Calculated properties

HSE06 hybrid DFT gives an O vacancy with added NH near the interface of SiO2 on the polar faces of 4H-SiC (0.7 Å into a-SiO2 from interface 2, SiO2/4H-SiC(000-1) (C face)) (remark: one site in one model; this method missed its lab check) an ε(+1/0) − E_VBM, 4H-SiC of 0.36 eV.